NbOCl2 [C2]; r2SCAN, static, by perturbation theory; static Kurtz–Perry effective NLO coefficient dKP: 10.32 pm/V; largest static nonlinear optical coefficient d for parallel polarisations: 24.95 pm/V
Cs2O2 [Immm]; G0W0 from r2SCAN (with r2SCAN's spin-orbit coupling added); calculated lowest direct energy gap at the G0W0 level including spin–orbit interaction: 4.00 eV; calculated offset of the smallest direct gap above the band gap in G0W0 with SOC: 0.05 eV
BaIn2P [P4/nmm]; DFT-r2SCAN; formation energy per atom: -0.68 eV/atom
chalcopyrite-type BeSiP2; DFT-r2SCAN; volume per atom: 16.7 Å³/atom